Relaxed structures from a DFT study of Ti(OiPr)4 adsorbed on bare TiN(111), ending in Ti

They can include metastable forms and reference structures, such as a clean host or a free molecule. Learned potentials proposed many of the starting structures, and made any amorphous part.

A slab (C12H28N57O23Ti77, net moment 6.7 μB), relaxed in r2SCAN+rVV10 with the first 76 atoms held:
197
Lattice="13.0203 0 0 -6.5102 11.2759 0 0 0 32" pbc="T T F"
O 1.713 0.198 5
O 6.853 0.791 5
O 11.992 1.385 5
O 4.112 1.978 5
O 9.251 2.572 5
O 1.371 3.165 5
O 6.51 3.759 5
O -1.371 4.352 5
O 3.769 4.946 5
O 8.909 5.539 5
O 1.028 6.133 5
O 6.168 6.726 5
O -1.713 7.319 5
O 3.426 7.913 5
O -4.454 8.506 5
O 0.685 9.1 5
O 5.825 9.693 5
O -2.056 10.287 5
O 3.084 10.88 5
Ti 3.426 0.396 5.95
Ti 8.566 0.989 5.95
Ti 0.685 1.583 5.95
Ti 5.825 2.176 5.95
Ti 10.964 2.769 5.95
Ti 3.084 3.363 5.95
Ti 8.223 3.957 5.95
Ti 0.343 4.55 5.95
Ti 5.482 5.143 5.95
Ti -2.398 5.737 5.95
Ti 2.741 6.33 5.95
Ti 7.881 6.924 5.95
Ti 0 7.517 5.95
Ti 5.14 8.111 5.95
Ti -2.741 8.704 5.95
Ti 2.398 9.298 5.95
Ti -5.482 9.891 5.95
Ti -0.343 10.485 5.95
Ti 4.797 11.078 5.95
N 0 0 7.17
N 5.14 0.594 7.17
N 10.279 1.187 7.17
N 2.398 1.78 7.17
N 7.538 2.374 7.17
N -0.343 2.967 7.17
N 4.797 3.561 7.17
N 9.937 4.154 7.17
N 2.056 4.748 7.17
N 7.195 5.341 7.17
N -0.685 5.935 7.17
N 4.454 6.528 7.17
N -3.426 7.122 7.17
N 1.713 7.715 7.17
N 6.853 8.309 7.17
N -1.028 8.902 7.17
N 4.112 9.495 7.17
N -3.769 10.089 7.17
N 1.371 10.682 7.17
Ti 1.713 0.198 8.389
Ti 6.853 0.791 8.389
Ti 11.992 1.385 8.389
Ti 4.112 1.978 8.389
Ti 9.251 2.572 8.389
Ti 1.371 3.165 8.389
Ti 6.51 3.759 8.389
Ti -1.371 4.352 8.389
Ti 3.769 4.946 8.389
Ti 8.909 5.539 8.389
Ti 1.028 6.133 8.389
Ti 6.168 6.726 8.389
Ti -1.713 7.319 8.389
Ti 3.426 7.913 8.389
Ti -4.454 8.506 8.389
Ti 0.685 9.1 8.389
Ti 5.825 9.693 8.389
Ti -2.056 10.287 8.389
Ti 3.084 10.88 8.389
N 3.426 0.407 9.626
N 8.565 0.988 9.623
N 0.685 1.587 9.627
N 5.824 2.18 9.628
N 10.964 2.768 9.626
N 3.084 3.369 9.631
N 8.225 3.958 9.623
N 0.341 4.55 9.63
N 5.479 5.148 9.627
N -2.398 5.737 9.623
N 2.738 6.33 9.63
N 7.884 6.925 9.624
N 0 7.513 9.631
N 5.139 8.111 9.625
N -2.737 8.708 9.623
N 2.395 9.294 9.628
N -5.482 9.896 9.621
N -0.346 10.486 9.627
N 4.799 11.079 9.621
Ti 4.114 9.499 10.848
Ti 13.011 0.007 10.868
Ti 5.14 0.598 10.865
Ti 10.281 1.181 10.861
Ti 2.397 1.798 10.871
Ti 7.54 2.37 10.858
Ti -0.337 2.97 10.868
Ti 4.802 3.562 10.871
Ti 9.935 4.161 10.87
Ti 2.05 4.748 10.869
Ti 7.189 5.341 10.859
Ti -0.704 5.938 10.872
Ti 4.443 6.54 10.869
Ti -3.417 7.122 10.86
Ti 1.711 7.726 10.86
Ti 6.853 8.32 10.856
Ti -1.016 8.898 10.873
Ti -3.767 10.102 10.854
Ti 1.369 10.679 10.872
N 1.712 0.205 12.075
N 6.845 0.798 12.087
N 11.989 1.386 12.074
N 4.11 1.994 12.092
N 9.242 2.574 12.075
N 1.38 3.156 12.129
N 6.525 3.758 12.067
N -1.404 4.349 12.084
N 3.785 4.935 12.083
N 8.91 5.543 12.067
N 1.003 6.12 12.058
N 6.193 6.729 12.052
N -1.711 7.326 12.105
N 3.419 7.911 12.109
N -4.449 8.514 12.064
N 0.676 9.099 12.08
N 5.834 9.701 12.069
N -2.056 10.302 12.074
N 3.079 10.878 12.079
Ti 3.423 0.418 13.209
Ti 8.559 0.991 13.212
Ti 0.671 1.548 13.202
Ti 5.826 2.212 13.2
Ti 10.93 2.731 13.178
Ti 8.223 3.986 13.197
Ti 0.293 4.502 13.212
Ti 5.496 5.199 13.216
Ti -2.374 5.757 13.239
Ti 7.917 6.92 13.178
Ti 0.044 7.493 13.234
Ti 5.161 8.091 13.199
Ti -2.75 8.741 13.182
Ti 2.388 9.298 13.187
Ti -5.472 9.888 13.197
Ti -0.342 10.482 13.2
Ti 4.787 11.038 13.191
Ti 3.09 3.411 13.251
Ti 2.704 6.262 13.27
H 4.102 9.485 14.184
O -0.645 6.128 14.745
C 4.549 6.625 14.831
O 3.105 4.779 14.925
H 5.137 4.419 14.95
H 3.502 7.065 15.007
H -2.732 6.308 15.147
H 1.087 1.742 15.239
O 0.649 3.79 15.181
C 4.416 5.227 15.382
H 5.177 7.286 15.449
Ti 1.306 5.646 15.499
H -1.492 8.46 15.608
C -1.745 6.311 15.712
H 11.639 2.175 15.892
C 0.757 2.57 15.927
H -1.919 4.236 16.212
H 2.849 2.747 16.431
C -1.675 7.673 16.355
H 3.287 8.75 16.474
C -0.537 2.142 16.587
C -1.8 5.192 16.714
H -0.435 1.1 16.901
C 1.888 2.662 16.935
C 4.616 5.048 16.869
H -2.622 7.889 16.853
O 1.576 6.702 16.95
H 4.602 3.991 17.139
H 5.59 5.459 17.142
H -0.868 7.707 17.087
H 0.97 8.629 17.232
H -0.901 5.183 17.34
H -2.665 5.345 17.364
H 3.836 5.578 17.417
H -0.757 2.753 17.465
C 3.074 8.523 17.52
H 1.903 1.766 17.557
H 1.74 3.53 17.587
C 1.688 7.922 17.669
H 3.839 7.845 17.903
H 3.132 9.459 18.079
C 1.329 7.657 19.122
H 0.331 7.22 19.2
H 2.044 6.958 19.562
H 1.348 8.583 19.699

A slab (C12H28N57O23Ti77, net moment 7.4 μB), relaxed in r2SCAN+rVV10 with the first 76 atoms held:
197
Lattice="13.0203 0 0 -6.5102 11.2759 0 0 0 32" pbc="T T F"
O 1.713 0.198 5
O 6.853 0.791 5
O 11.992 1.385 5
O 4.112 1.978 5
O 9.251 2.572 5
O 1.371 3.165 5
O 6.51 3.759 5
O -1.371 4.352 5
O 3.769 4.946 5
O 8.909 5.539 5
O 1.028 6.133 5
O 6.168 6.726 5
O -1.713 7.319 5
O 3.426 7.913 5
O -4.454 8.506 5
O 0.685 9.1 5
O 5.825 9.693 5
O -2.056 10.287 5
O 3.084 10.88 5
Ti 3.426 0.396 5.95
Ti 8.566 0.989 5.95
Ti 0.685 1.583 5.95
Ti 5.825 2.176 5.95
Ti 10.964 2.769 5.95
Ti 3.084 3.363 5.95
Ti 8.223 3.957 5.95
Ti 0.343 4.55 5.95
Ti 5.482 5.143 5.95
Ti -2.398 5.737 5.95
Ti 2.741 6.33 5.95
Ti 7.881 6.924 5.95
Ti 0 7.517 5.95
Ti 5.14 8.111 5.95
Ti -2.741 8.704 5.95
Ti 2.398 9.298 5.95
Ti -5.482 9.891 5.95
Ti -0.343 10.485 5.95
Ti 4.797 11.078 5.95
N 0 0 7.17
N 5.14 0.594 7.17
N 10.279 1.187 7.17
N 2.398 1.78 7.17
N 7.538 2.374 7.17
N -0.343 2.967 7.17
N 4.797 3.561 7.17
N 9.937 4.154 7.17
N 2.056 4.748 7.17
N 7.195 5.341 7.17
N -0.685 5.935 7.17
N 4.454 6.528 7.17
N -3.426 7.122 7.17
N 1.713 7.715 7.17
N 6.853 8.309 7.17
N -1.028 8.902 7.17
N 4.112 9.495 7.17
N -3.769 10.089 7.17
N 1.371 10.682 7.17
Ti 1.713 0.198 8.389
Ti 6.853 0.791 8.389
Ti 11.992 1.385 8.389
Ti 4.112 1.978 8.389
Ti 9.251 2.572 8.389
Ti 1.371 3.165 8.389
Ti 6.51 3.759 8.389
Ti -1.371 4.352 8.389
Ti 3.769 4.946 8.389
Ti 8.909 5.539 8.389
Ti 1.028 6.133 8.389
Ti 6.168 6.726 8.389
Ti -1.713 7.319 8.389
Ti 3.426 7.913 8.389
Ti -4.454 8.506 8.389
Ti 0.685 9.1 8.389
Ti 5.825 9.693 8.389
Ti -2.056 10.287 8.389
Ti 3.084 10.88 8.389
N 3.422 0.399 9.633
N 8.567 0.987 9.62
N 0.686 1.581 9.633
N 5.82 2.176 9.62
N 10.966 2.769 9.627
N 3.083 3.362 9.63
N 8.227 3.962 9.622
N 0.342 4.545 9.627
N 5.486 5.143 9.622
N -2.399 5.739 9.626
N 2.737 6.329 9.623
N 7.879 6.932 9.625
N 0 7.518 9.623
N 5.139 8.116 9.623
N -2.743 8.709 9.627
N 2.401 9.292 9.624
N -5.482 9.899 9.633
N -0.347 10.485 9.622
N 4.802 11.076 9.631
Ti 10.274 1.182 10.85
Ti 7.528 2.386 10.832
Ti 4.455 6.528 10.847
Ti 5.141 0.603 10.876
Ti 2.391 1.786 10.877
Ti -0.339 2.97 10.871
Ti 4.798 3.56 10.865
Ti 9.938 4.16 10.874
Ti 2.047 4.748 10.871
Ti 7.208 5.345 10.868
Ti -0.68 5.938 10.856
Ti -3.428 7.119 10.86
Ti 1.71 7.714 10.875
Ti 6.856 8.324 10.873
Ti -1.03 8.896 10.863
Ti 4.106 9.505 10.876
Ti -3.774 10.095 10.879
Ti 1.374 10.671 10.855
Ti -6.503 11.266 10.885
N 11.982 1.377 12.035
N 1.738 0.194 12.129
N 6.841 0.795 12.059
N 4.124 1.991 12.087
N 9.252 2.56 12.07
N 1.381 3.151 12.093
N 6.501 3.762 12.076
N -1.373 4.352 12.089
N 3.771 4.945 12.069
N 8.906 5.56 12.081
N 1.033 6.138 12.081
N 6.171 6.731 12.067
N -1.72 7.32 12.073
N 3.421 7.909 12.071
N -4.461 8.531 12.097
N 0.685 9.098 12.079
N 5.816 9.703 12.105
N -2.059 10.291 12.073
N 3.08 10.864 12.084
Ti 8.509 0.974 13.132
Ti 3.49 0.423 13.239
Ti 5.882 2.201 13.223
Ti 3.107 3.374 13.193
Ti 8.26 3.929 13.181
Ti 0.338 4.542 13.192
Ti 5.482 5.158 13.193
Ti -2.389 5.763 13.186
Ti 2.752 6.313 13.2
Ti 7.883 6.949 13.189
Ti -0.018 7.486 13.198
Ti 5.139 8.088 13.179
Ti -2.745 8.708 13.197
Ti 2.376 9.275 13.239
Ti -0.347 10.463 13.187
Ti 4.755 11.079 13.238
Ti 0.628 1.571 13.257
Ti 10.965 2.756 13.273
Ti -5.52 9.959 13.287
H -0.696 5.907 14.197
H -0.253 2.942 14.29
O 0.806 0.161 14.944
C 8.062 2.434 14.896
H 8.356 1.378 15.143
C 9.322 3.296 15.089
H 3.185 1.276 15.238
O 10.475 2.496 15.198
H 3.128 8.656 15.178
H -2.952 10.73 15.162
O 4.613 11.051 15.269
H 2.128 10.182 15.43
Ti 12.108 1.467 15.548
H 7.275 2.659 15.624
C 3.11 0.29 15.755
C 2.86 9.484 15.878
H -4.708 9.11 15.979
H 8.344 4.904 16.132
C -4.833 11.267 16.112
C 9.261 4.315 16.202
H 10.107 5.005 16.164
H 1.98 3.559 16.305
C 4.114 10.212 16.32
H -0.257 4.87 16.506
H 4.892 9.464 16.528
H 3.753 0.38 16.631
H 2.362 8.986 16.711
C -5.011 9.882 16.696
H 1.347 0.73 16.843
O -0.226 2.242 17.049
H 6.968 9.702 16.968
H 9.276 3.8 17.175
H 9.601 0.523 17.369
C 1.895 3.367 17.38
H 2.439 2.451 17.619
C -0.295 4.586 17.562
H -4.396 9.776 17.593
C 3.864 11.05 17.563
C 0.43 3.27 17.775
H 11.282 0.293 17.887
H 2.377 4.192 17.908
H -1.339 4.5 17.863
H 0.174 5.381 18.145
H 3.533 10.415 18.386
H 0.362 2.992 18.836

The free adsorbate (C12H28O4Ti), relaxed in r2SCAN+rVV10:
45
C12H28O4Ti
Ti 0.271 -0.061 -0.574
C -2.829 -1.374 -2.068
C -2.239 -1.724 -0.713
C -2.464 -3.178 -0.338
O -0.843 -1.476 -0.728
H -2.624 -0.331 -2.313
H -2.383 -2.004 -2.841
H -3.91 -1.529 -2.071
H -2.701 -1.082 0.052
H -2.002 -3.829 -1.082
H -2.02 -3.397 0.634
H -3.532 -3.403 -0.291
C 2.972 1.715 -1.679
C 3.011 0.2 -1.812
C 3.98 -0.434 -0.828
O 1.72 -0.346 -1.623
H 2.237 2.141 -2.363
H 2.695 1.993 -0.657
H 3.949 2.15 -1.898
H 3.315 -0.06 -2.835
H 4.997 -0.076 -1
H 3.689 -0.177 0.193
H 3.969 -1.519 -0.93
C 1.379 -1.992 2.184
C 0.801 -0.6 2.383
C -0.601 -0.641 2.967
O 0.782 0.094 1.15
H 1.448 -2.522 3.136
H 0.739 -2.566 1.51
H 2.376 -1.933 1.746
H 1.455 -0.03 3.056
H -1.264 -1.194 2.297
H -0.993 0.369 3.093
H -0.602 -1.136 3.941
C -0.3 3.431 0.285
C -1.258 2.597 -0.548
C -2.489 2.178 0.239
O -0.595 1.451 -1.041
H -0.79 4.337 0.647
H 0.568 3.72 -0.308
H 0.045 2.851 1.144
H -1.575 3.18 -1.424
H -3.048 3.05 0.584
H -3.148 1.567 -0.38
H -2.189 1.592 1.111

A slab (C12H28N57O23Ti77, net moment 4.5 μB), relaxed in rev-vdW-DF2 with the first 76 atoms held:
197
Lattice="13.0385 0 0 -6.5193 11.2917 0 0 0 32.0448" pbc="T T F"
O 1.715 0.198 5.007
O 6.863 0.792 5.007
O 12.009 1.387 5.007
O 4.118 1.981 5.007
O 9.264 2.576 5.007
O 1.373 3.169 5.007
O 6.519 3.764 5.007
O -1.373 4.358 5.007
O 3.774 4.953 5.007
O 8.921 5.547 5.007
O 1.029 6.142 5.007
O 6.177 6.735 5.007
O -1.715 7.329 5.007
O 3.431 7.924 5.007
O -4.46 8.518 5.007
O 0.686 9.113 5.007
O 5.833 9.707 5.007
O -2.059 10.301 5.007
O 3.088 10.895 5.007
Ti 3.431 0.397 5.958
Ti 8.578 0.99 5.958
Ti 0.686 1.585 5.958
Ti 5.833 2.179 5.958
Ti 10.979 2.773 5.958
Ti 3.088 3.368 5.958
Ti 8.234 3.962 5.958
Ti 0.344 4.556 5.958
Ti 5.49 5.15 5.958
Ti -2.401 5.745 5.958
Ti 2.745 6.339 5.958
Ti 7.892 6.934 5.958
Ti 0 7.527 5.958
Ti 5.147 8.122 5.958
Ti -2.745 8.716 5.958
Ti 2.401 9.311 5.958
Ti -5.49 9.905 5.958
Ti -0.344 10.5 5.958
Ti 4.804 11.094 5.958
N 0 0 7.18
N 5.147 0.595 7.18
N 10.293 1.189 7.18
N 2.401 1.782 7.18
N 7.549 2.377 7.18
N -0.344 2.971 7.18
N 4.804 3.566 7.18
N 9.951 4.16 7.18
N 2.059 4.755 7.18
N 7.205 5.348 7.18
N -0.686 5.943 7.18
N 4.46 6.537 7.18
N -3.431 7.132 7.18
N 1.715 7.726 7.18
N 6.863 8.321 7.18
N -1.029 8.915 7.18
N 4.118 9.508 7.18
N -3.774 10.103 7.18
N 1.373 10.697 7.18
Ti 1.715 0.198 8.401
Ti 6.863 0.792 8.401
Ti 12.009 1.387 8.401
Ti 4.118 1.981 8.401
Ti 9.264 2.576 8.401
Ti 1.373 3.169 8.401
Ti 6.519 3.764 8.401
Ti -1.373 4.358 8.401
Ti 3.774 4.953 8.401
Ti 8.921 5.547 8.401
Ti 1.029 6.142 8.401
Ti 6.177 6.735 8.401
Ti -1.715 7.329 8.401
Ti 3.431 7.924 8.401
Ti -4.46 8.518 8.401
Ti 0.686 9.113 8.401
Ti 5.833 9.707 8.401
Ti -2.059 10.301 8.401
Ti 3.088 10.895 8.401
N 3.423 0.394 9.644
N 8.571 0.994 9.633
N 0.682 1.587 9.638
N 5.832 2.182 9.642
N 10.975 2.776 9.638
N 3.091 3.362 9.642
N 8.235 3.968 9.637
N 0.344 4.559 9.639
N 5.492 5.147 9.639
N -2.404 5.753 9.645
N 2.748 6.332 9.636
N 7.898 6.939 9.641
N -0.001 7.526 9.64
N 5.149 8.12 9.639
N -2.745 8.726 9.649
N 2.405 9.306 9.632
N -5.488 9.906 9.641
N -0.343 10.497 9.636
N 4.799 11.095 9.635
Ti 5.136 0.594 10.847
Ti 13.033 0 10.873
Ti 10.28 1.192 10.875
Ti 2.389 1.779 10.881
Ti 7.543 2.393 10.881
Ti -0.351 2.981 10.873
Ti 4.812 3.565 10.891
Ti 9.949 4.176 10.878
Ti 2.061 4.745 10.883
Ti 7.21 5.358 10.871
Ti -0.682 5.941 10.884
Ti 4.466 6.531 10.876
Ti -3.425 7.151 10.9
Ti 1.715 7.716 10.876
Ti 6.86 8.326 10.882
Ti -1.024 8.908 10.883
Ti 4.117 9.506 10.871
Ti -3.787 10.1 10.896
Ti 1.383 10.688 10.86
N 1.698 0.194 12.111
N 6.846 0.818 12.055
N 11.992 1.393 12.091
N 4.134 1.976 12.092
N 9.25 2.577 12.104
N 1.375 3.169 12.108
N 6.515 3.753 12.121
N -1.378 4.366 12.123
N 3.779 4.938 12.113
N 8.924 5.556 12.108
N 1.031 6.138 12.118
N 6.178 6.734 12.108
N -1.711 7.342 12.132
N 3.432 7.915 12.101
N 0.705 9.093 12.083
N 5.822 9.708 12.105
N -2.047 10.323 12.089
N 3.079 10.897 12.096
N -4.452 8.536 12.153
Ti 3.43 0.419 13.246
Ti 8.523 0.984 13.232
Ti 0.658 1.598 13.181
Ti 10.954 2.771 13.203
Ti 3.111 3.328 13.232
Ti 8.224 3.974 13.198
Ti 0.348 4.547 13.213
Ti 5.5 5.14 13.203
Ti -2.407 5.761 13.22
Ti 2.756 6.317 13.211
Ti 7.896 6.929 13.198
Ti 0.003 7.549 13.214
Ti 5.142 8.116 13.206
Ti 2.416 9.295 13.188
Ti -5.525 9.928 13.228
Ti -0.281 10.516 13.182
Ti 4.78 11.097 13.183
Ti 5.831 2.139 13.333
Ti -2.69 8.814 13.302
O 6.905 0.645 14.781
O 4.218 1.764 14.882
O -3.156 10.137 14.948
H 8.994 1.066 15.124
H 7.313 8.981 15.187
H 3.126 3.547 15.294
H -5.709 10.827 15.348
Ti -1.504 11.22 15.451
H 1.602 9.832 15.57
C 8.068 0.707 15.707
C -5.42 9.861 15.831
C 3.601 2.688 15.861
H 1.804 1.496 15.956
H -3.828 7.645 15.952
H 5.458 3.761 16.115
H 7.65 2.754 16.237
C -3.952 9.796 16.161
C 1.907 10.639 16.272
H 2.996 10.572 16.415
C 2.497 2.011 16.642
C 7.871 1.797 16.736
C 4.664 3.313 16.736
C -3.531 8.431 16.668
H 6.981 9.766 16.722
H -2.442 8.377 16.794
H -3.702 10.564 16.91
H 1.918 2.772 17.186
H 1.403 10.443 17.224
O -1.15 10.827 17.215
H 8.801 1.919 17.311
H 4.213 4.111 17.345
H 2.909 1.299 17.374
H 7.057 1.538 17.427
H 5.103 2.56 17.409
H -4.019 8.228 17.635
H 0.19 8.685 17.984
C -0.797 10.54 18.557
H -1.425 8.461 18.699
C -0.502 9.055 18.754
H 0.127 11.111 18.787
H -2.838 10.493 19.294
H 4.442 0.818 19.355
C -1.899 11.033 19.493
H -0.047 8.888 19.742
H -1.62 10.861 20.543

A slab (C12H28N57O23Ti77, net moment 4.6 μB), relaxed in vdW-DF2 with the first 76 atoms held:
197
Lattice="13.3432 0 0 -6.6716 11.5556 0 0 0 32.7936" pbc="T T F"
O 1.756 0.203 5.124
O 7.023 0.811 5.124
O 12.289 1.419 5.124
O 4.214 2.027 5.124
O 9.48 2.636 5.124
O 1.405 3.243 5.124
O 6.671 3.852 5.124
O -1.405 4.46 5.124
O 3.862 5.069 5.124
O 9.13 5.676 5.124
O 1.054 6.285 5.124
O 6.321 6.893 5.124
O -1.756 7.5 5.124
O 3.511 8.109 5.124
O -4.564 8.717 5.124
O 0.702 9.326 5.124
O 5.97 9.933 5.124
O -2.107 10.542 5.124
O 3.16 11.15 5.124
Ti 3.511 0.406 6.098
Ti 8.778 1.014 6.098
Ti 0.702 1.622 6.098
Ti 5.97 2.23 6.098
Ti 11.236 2.838 6.098
Ti 3.16 3.446 6.098
Ti 8.427 4.055 6.098
Ti 0.351 4.663 6.098
Ti 5.618 5.271 6.098
Ti -2.457 5.879 6.098
Ti 2.809 6.487 6.098
Ti 8.076 7.096 6.098
Ti 0 7.703 6.098
Ti 5.267 8.312 6.098
Ti -2.809 8.92 6.098
Ti 2.458 9.529 6.098
Ti -5.618 10.136 6.098
Ti -0.352 10.745 6.098
Ti 4.916 11.353 6.098
N 0 0 7.348
N 5.268 0.609 7.348
N 10.534 1.216 7.348
N 2.458 1.824 7.348
N 7.725 2.433 7.348
N -0.352 3.041 7.348
N 4.916 3.649 7.348
N 10.183 4.257 7.348
N 2.107 4.866 7.348
N 7.373 5.473 7.348
N -0.702 6.082 7.348
N 4.564 6.69 7.348
N -3.511 7.299 7.348
N 1.756 7.906 7.348
N 7.023 8.515 7.348
N -1.054 9.123 7.348
N 4.214 9.73 7.348
N -3.862 10.339 7.348
N 1.405 10.947 7.348
Ti 1.756 0.203 8.597
Ti 7.023 0.811 8.597
Ti 12.289 1.419 8.597
Ti 4.214 2.027 8.597
Ti 9.48 2.636 8.597
Ti 1.405 3.243 8.597
Ti 6.671 3.852 8.597
Ti -1.405 4.46 8.597
Ti 3.862 5.069 8.597
Ti 9.13 5.676 8.597
Ti 1.054 6.285 8.597
Ti 6.321 6.893 8.597
Ti -1.756 7.5 8.597
Ti 3.511 8.109 8.597
Ti -4.564 8.717 8.597
Ti 0.702 9.326 8.597
Ti 5.97 9.933 8.597
Ti -2.107 10.542 8.597
Ti 3.16 11.15 8.597
N 3.51 0.404 9.872
N 8.77 1.017 9.858
N 0.7 1.624 9.859
N 5.967 2.228 9.87
N 11.23 2.841 9.858
N 3.164 3.438 9.864
N 8.425 4.057 9.859
N 0.35 4.666 9.858
N 5.619 5.264 9.861
N -2.461 5.887 9.866
N 2.812 6.48 9.854
N 8.083 7.101 9.861
N -0.002 7.703 9.86
N 5.27 8.309 9.857
N -2.807 8.93 9.874
N 2.461 9.525 9.853
N -5.612 10.138 9.864
N -0.352 10.745 9.863
N 4.913 11.356 9.854
Ti -0.002 0.002 11.118
Ti 5.256 0.612 11.123
Ti 10.518 1.219 11.126
Ti 2.449 1.812 11.136
Ti 7.715 2.443 11.143
Ti -0.36 3.051 11.122
Ti 4.926 3.639 11.147
Ti 10.178 4.276 11.126
Ti 2.107 4.857 11.124
Ti 7.381 5.487 11.115
Ti -0.698 6.077 11.132
Ti 4.571 6.681 11.125
Ti 1.753 7.896 11.122
Ti 7.019 8.519 11.125
Ti -1.048 9.116 11.136
Ti 4.219 9.729 11.117
Ti 1.416 10.938 11.114
Ti -3.504 7.322 11.154
Ti -3.869 10.334 11.157
N 1.747 0.197 12.404
N 7.011 0.836 12.357
N 12.274 1.426 12.371
N 4.224 2.028 12.403
N 9.467 2.636 12.384
N 1.4 3.244 12.38
N 6.666 3.839 12.401
N -1.412 4.468 12.401
N 3.866 5.059 12.384
N 9.132 5.685 12.391
N 1.054 6.282 12.394
N 6.321 6.888 12.386
N -1.75 7.51 12.408
N 3.516 8.097 12.373
N -4.553 8.735 12.444
N 0.724 9.301 12.361
N 5.959 9.934 12.38
N -2.095 10.559 12.382
N 3.155 11.151 12.375
Ti 0.675 1.639 13.488
Ti 11.209 2.837 13.507
Ti 3.159 3.443 13.519
Ti 8.408 4.059 13.504
Ti 0.352 4.659 13.521
Ti 5.626 5.253 13.509
Ti -2.463 5.896 13.523
Ti 2.816 6.466 13.517
Ti 8.076 7.087 13.498
Ti 0.001 7.721 13.518
Ti 5.266 8.302 13.512
Ti 2.484 9.5 13.481
Ti -5.665 10.156 13.51
Ti -0.282 10.742 13.504
Ti 4.896 11.357 13.486
Ti 3.523 0.439 13.586
Ti 8.731 1.008 13.553
Ti -2.736 9.007 13.636
Ti 5.964 2.181 13.687
O 7.108 0.581 15.195
O 4.409 1.678 15.336
O -3.218 10.3 15.344
H 9.161 1.036 15.56
H 3.327 3.446 15.736
H 7.472 9.409 15.679
Ti -1.485 11.354 15.846
H 1.87 10.053 15.981
C 8.282 0.66 16.148
H -5.732 11.157 16.11
C 3.787 2.626 16.327
H -4.063 7.784 16.372
C -5.476 10.142 16.415
H 1.943 1.495 16.466
H 5.648 3.707 16.607
C -3.984 9.946 16.619
C 2.017 10.855 16.714
H 7.813 2.687 16.753
H 3.079 10.882 16.971
C 2.674 1.959 17.13
H -2.554 8.373 17.076
C -3.633 8.522 17.053
C 8.045 1.726 17.214
C 4.855 3.261 17.212
H 7.32 9.921 17.337
H -3.624 10.651 17.367
H 1.444 10.597 17.599
O -1.105 10.847 17.605
H 2.153 2.721 17.715
H 3.076 1.214 17.822
H 8.959 1.844 17.803
H 4.398 4.054 17.81
H 7.235 1.432 17.883
H 5.286 2.522 17.89
H -4.035 8.344 18.055
H 0.327 8.696 18.277
H -1.301 8.359 18.879
C -0.752 10.469 18.948
C -0.41 8.971 19.033
H 0.143 11.046 19.223
H -2.797 10.309 19.681
H 4.572 0.379 19.83
C -1.885 10.867 19.91
H 0 8.736 20.019
H -1.602 10.649 20.943
